DFT results

Crystal  Space group  Functional  Result
BaEuI4  C2/c, No. 15  r²SCAN+rVV10  Ba 5p orbital occupancy per atom 6.0; mean energy of the filled barium 5p states measured from the valence band edge -14.66 eV; Eu 5d orbital occupancy per atom 1.3; Eu 4f orbital occupancy per atom 7.0; mean energy of the filled europium 4f states measured from the valence band edge -0.07 eV; I 5p orbital occupancy per atom 5.5
Sr3N2  Ia-3, No. 206  r²SCAN with spin–orbit coupling  valence-band spin-splitting energy 0.00 meV; k-linear spin-splitting coefficient of the valence band 0.00 eV Å; conduction-electron spin splitting 0.00 meV; CB spin-splitting coefficient α 0.00 eV Å
LaZnB5O10  P21/c, No. 14  r2SCAN  energy offset between the first and second valence bands 0.00 eV
Zr5Ru  P4/mmm, No. 123  r2SCAN  V/N 21.2 Å^3/atom